First-principles data

When NbPt6Ga (space group No. 123) is calculated with WC, the cell volume per atom is 15 Å³ per atom.
We ran DFT-PBEsol on Fe13Ge3 (space group No. 221) and found that its cell volume per atom is 11 Å³ per atom.
When MoCr3Al2C2 (space group No. 156) ((10-10) biaxial strain, ε = -0.5%) is calculated with DFT-HSE06, the cell volume per atom is 11 Å³ per atom.
When MnPt2Co3 (space group No. 12) (uniaxial strain ε = +0.75% along [010]) is calculated with PET-OMat-S (machine-learned potential), the cell volume per atom is 12 Å³ per atom.
When C2N2O6S2 (space group No. 15) (pressurized to 4.5 GPa) is calculated with HSE06+D3(BJ), the cell volume per atom is 11 Å³ per atom.
We ran PET-OMat-S (machine-learned potential) on Ca2PdGa3 (space group No. 69) and found that its cell volume per atom is 22 Å³ per atom.
When TiPtTe4 (space group No. 10) (pressurized to 1.5 GPa) is calculated with DFT (LDA), the cell volume per atom is 25 Å³ per atom.
When PbSc2ZrO6 (space group R32) is calculated with DFT-r2SCAN, the cell volume per atom is 13 Å³ per atom.
We ran PET-OMat-S (machine-learned potential) on LaNiGe (space group No. 194) and found that its cell volume per atom is 21 Å³ per atom.
We ran PET-MAD-S 1.6 (machine-learned potential) on W2CoIr (space group No. 51) ((010) biaxial strain, ε = -1.5%) and found that its cell volume per atom is 14 Å³ per atom.
When GaB2As2Sb (space group No. 44) ((100) biaxial strain, ε = +1%) is calculated with r2SCAN+rVV10, the cell volume per atom is 18 Å³ per atom.
We ran DFT-HSE06 on CsKTeF6 (space group No. 149) and found that its cell volume per atom is 24 Å³ per atom.